DFT results

| Formula | Symmetry | Method | Result |
|---|---|---|---|
| orthorhombic Mg$_{2}$CrO$_{4}$Br$_{2}$ | Amm2 | GGA-PBE | net magnetization 0.00 Bohr magnetons per atom |
| MnPdAs | P-62m | r²SCAN | density 8.11 g/cm³; cohesive energy per atom 3.83 eV/atom |